DFT results

Q: What does SCAN+rVV10 give for Sc₃AlTe₆ [R3̄, rhombohedral]?
A: The harmonic average of the effective mass of holes over crystal directions is 0.227 m_0 and the excess enthalpy over a mechanical mixture of R3̄ Sc₂Te₃ and R3̄ Al₂Te₃ is 20.43 meV atom⁻¹.

Q: What does DFT-LDA give for Ga₆P₅Sb [Cm, monoclinic]?
A: The harmonic average of the effective mass of holes over crystal directions is 0.167 m_0.